Simulation summary

Nb6PtAg (Pm-3), Ni_Pt defect, 1 in 4 by HISS -> mean density of states in a window of roughly ±0.4 eV centred on E_F 0.819 states/eV per atom
Ta2VSi2 (P4/mbm), Cr_V defect, 1 in 6 by DFT-r2SCAN (remark: doubtful: the cells may be in different spin or electronic states, so their differences needn't come from the stated change) -> mean density of states in a window of roughly ±0.4 eV centred on E_F 0.479 states/eV per atom, total magnetic moment per cell 6.24 μ_B
ScAl2Si (I-4m2), Pb_Si defect, 20% Pb by DFT-HSE06 -> mean density of states in a window of roughly ±0.4 eV centred on E_F 0.308 states/eV per atom
ZrPd6Bi (P4/mmm), Zr_Pd (q = 0) defect (next to 8 Pd and 4 Zr), 32-atom cell by DFT-PBEsol -> mean density of states in a window of roughly ±0.4 eV centred on E_F 0.571 states/eV per atom
CrMnAs (P4/nmm), Ti substituting for Mn, 1 in 8 by HSEsol -> mean density of states in a window of roughly ±0.4 eV centred on E_F 0.134 states/eV per atom, spin polarization ratio near the Fermi energy -34.49 %, total magnetic moment per cell 2.912 μ_B, largest atomic spin magnetic moment 4.364 μ_B
Pd3Tl2S2 (R-3m) by DFT (LDA) -> mean density of states in a window of roughly ±0.4 eV centred on E_F 0.535 states/eV per atom
TaWSe3Te (P3m1), Nb_Ta defect (next to 3 Se and 3 Te), 1 in 8 by r2SCAN+rVV10 (remark: doubtful: the cells may differ in a second way, such as a distortion that only some of them made, so their differences needn't come from the stated change) -> mean density of states in a window of roughly ±0.4 eV centred on E_F 0.361 states/eV per atom
Nb2W2Ge3Si5 (Pmm2), V_Ge (q = 0) defect (site 3 of 3), 24-atom cell by DFT-PBEsol -> mean density of states in a window of roughly ±0.4 eV centred on E_F 0.409 states/eV per atom
Y3PtAl3Ge2 (P-62m), O_i (q = 0) defect, 27-atom cell by MS1 -> mean density of states in a window of roughly ±0.4 eV centred on E_F 0.367 states/eV per atom
Nb6RhAu (Pm-3), V_Au (q = 0) defect, 32-atom cell by r2SCAN+D3(BJ) -> mean density of states in a window of roughly ±0.4 eV centred on E_F 0.949 states/eV per atom
Fe3Pt4Ni4 (Immm) by DFT-PBEsol -> mean density of states in a window of roughly ±0.4 eV centred on E_F 1.063 states/eV per atom, spin polarization ratio near the Fermi energy -33.73 %, largest atomic spin magnetic moment 2.890 μ_B
Ni6Co2CuIn6 (R-3) by DFT-r2SCAN -> mean density of states in a window of roughly ±0.4 eV centred on E_F 0.579 states/eV per atom, spin polarization ratio near the Fermi energy -20.23 %, largest atomic spin magnetic moment 2.091 μ_B, Ni2CuIn2–Ni2CoIn2 mixing energy (P-3m1 endmembers as reference) -3.392 meV atom⁻¹